Simulation summary

the reaction Mo(acac)* + H* → Mo* + Hacac* on Mo(110) (Hacac: acetylacetone (enol), acac: acetylacetonate) was studied in optB88-vdW//rev-vdW-DF2 (remark: the same calculation in rev-vdW-DF2 missed its lab check; the barrier may be far too high, as the path may not begin at the reactant's lowest pose; only an estimate, as no saddle converged), where its E$_{act}$ vs. separately adsorbed reactants equals 1.39 eV.
the reaction RuCp2* + O* → Ru(Cp)* + cyclo[CH(O)CHCHCHCH]* on Ru(0001) precovered with 5.0 O per nm² (1.59 nm² cell) was studied in rev-vdW-DF2 (remark: this method missed its lab check on clean surfaces' barriers; a lower path, on which other bonds change too, may exist; the barrier may be too low, as DFT didn't follow the whole path; only an estimate, as no saddle converged), where its E$_{act}$ vs. separately adsorbed reactants equals 1.94 eV.
Within RPBE//rev-vdW-DF2, the elementary step RhCl3* + B* → RhCl2* + BCl* on Rh(111) is found to have an E$_{act}$ vs. separately adsorbed reactants of 0.48 eV.
Within rev-vdW-DF2, the Ir(CH$_2$CHCH$_2$)(CO)$_3$* + O* → Ir(CO)$_3$* + CH$_2$CH(CH$_2$)O* step on the (111) surface of Ir (remark: this method missed its lab check; a bond is so stretched that an adsorbate may be little more than its pieces; a ligand is bound by another atom than usual; the saddle is only one stage's, and another may be higher; the barrier may be far too high, as the path may not begin at the reactant's lowest pose; DFT didn't follow the whole path) is found to have an E$_{act}$ vs. separately adsorbed reactants of 2.61 eV.
Rh(CH$_2$CHCH$_2$)$_2$* + H* -> Rh(CH$_2$CHCH$_2$)* + CH$_3$CHCH$_2$* on Al/Rh-terminated RhAl (110) was studied in RPBE//rev-vdW-DF2, where its E$_{act}$ vs. separately adsorbed reactants equals 0.57 eV.
Within rev-vdW-DF2, AlCl_ads + H_ads → Al_ads + HCl_ads on the (111) surface of copper (remark: this method missed its lab check; only an estimate, as no saddle converged; the top lies below the separated reactants or products) is found to have an E$_{act}$ vs. separately adsorbed reactants of 1.93 eV.
Within optB88-vdW//rev-vdW-DF2, the reaction AlI* + H* → Al* + HI* on Al/Sc-terminated Al$_3$Sc(111) (remark: the same calculation in rev-vdW-DF2 missed its lab check; only an estimate, as no saddle converged) is found to have an E$_{act}$ vs. separately adsorbed reactants of 2.23 eV.
Within rev-vdW-DF2, the reaction of adsorbed Si$_3$H$_8$ with adsorbed Cl to give adsorbed SiH$_3$SiH$_2$SiH$_2$ and HCl on silicon-terminated PtSi(011) (lattice constants b < a < c) (remark: this method missed its lab check) is found to have an E$_{act}$ vs. separately adsorbed reactants of 1.31 eV.
the reaction H2* + I* → HI* + H* on Al-terminated θ-CuAl2(001) was studied in r²SCAN+rVV10//rev-vdW-DF2 (remark: the same calculation in rev-vdW-DF2 missed its lab check; only an estimate, as no saddle converged), where its E$_{act}$ vs. separately adsorbed reactants equals 1.56 eV.
the elementary step H* + Ta(CH$_3$CH(CH$_2$)CH$_3$)I4* → CH$_3$CH(CH$_3$)CH$_3$* + TaI$_4$* on Al$_3$Ta(110) (Al termination) was studied in r²SCAN+rVV10//rev-vdW-DF2 (remark: the same calculation in rev-vdW-DF2 missed its lab check), where its E$_{act}$ vs. separately adsorbed reactants equals 0.48 eV.
Within RPBE//rev-vdW-DF2, the elementary step acac* + NH$_3$* -> Hacac* + NH$_2$* on the Pt(111) surface (Hacac: acetylacetone (enol), acac: acetylacetonate) (remark: the barrier may be too low, as DFT didn't follow the whole path) is found to have an E$_{act}$ vs. separately adsorbed reactants of 1.15 eV.
Within r²SCAN+rVV10//rev-vdW-DF2, the reaction Al(CH3CH(CH2)CH3)* + H* → Al* + CH3CH(CH3)CH3* on Al-terminated γ-TiAl(110) (remark: the same calculation in rev-vdW-DF2 missed its lab check; the slab's lower magnetic state isn't used) is found to have an E$_{act}$ vs. separately adsorbed reactants of 2.30 eV.
the reaction NH2* + O* → NH* + OH* on Si-terminated hexagonal MoSi2(10-11) was studied in RPBE//rev-vdW-DF2, where its E$_{act}$ vs. separately adsorbed reactants equals 1.11 eV.
the SiH$_4$* + F* → SiH$_3$* + HF* step on the (110) surface of W was studied in r²SCAN+rVV10//rev-vdW-DF2 (remark: the same calculation in rev-vdW-DF2 missed its lab check; probably too high; only an estimate, as no saddle converged; the top lies below the separated reactants or products), where its E$_{act}$ vs. separately adsorbed reactants equals 1.39 eV.
the ε-TaN(10$\bar{1}$1) surface reaction Ta(NH)Cl(ad) + H(ad) → Ta(NH)(ad) + HCl(ad) (N termination) was studied in r²SCAN+rVV10//rev-vdW-DF2 (remark: the same calculation in rev-vdW-DF2 missed its lab check; freeing the products takes more than this barrier; probably too high; only an estimate, as no saddle converged; a reactant or product has no intact minimum), where its E$_{act}$ vs. separately adsorbed reactants equals 3.21 eV.